Calculations on the H–Hf complex (Hᵢ–Hf_Al) in θ-alumina (charge -1, spin 1/2, on the Al site with 6 O at a mean 1.93 Å, about Cs symmetry, nucleus: O with 3 Al at 1.86 to 1.94 Å and 1 Hf at 2.10 Å, 2.1 Å from the atom with the most spin) with DD-PBE0 on HSE06 geometries yield an isotropic hyperfine interaction with the oxygen-17 nucleus of -54.3 MHz, an anisotropic part b of the ¹⁷O hyperfine interaction (A∥ = a_iso + 2b) of -11.7 MHz, a quadrupolar coupling constant χ of oxygen-17 of 1.71 MHz and a spin density integrated over the atom's Voronoi cell of 0.092 electrons.
With PBEsol on HSE06 geometries, we obtain for the Y–W complex (Y_Hf–W_Hf) in monoclinic hafnium oxide (charge 0, spin 1/2, about C1 symmetry, nucleus: O with 1 W at 1.92 Å, 1 Hf at 2.10 Å and 1 Y at 2.34 Å, 1.92 Å from the atom with the most spin) an isotropic hyperfine interaction with the oxygen-17 nucleus of 1.91 MHz, an anisotropic part b of the ¹⁷O hyperfine interaction (A∥ = a_iso + 2b) of -7.00 MHz, a quadrupolar coupling constant χ of oxygen-17 of -2.65 MHz and a spin density integrated over the atom's Voronoi cell of 0.048 electrons.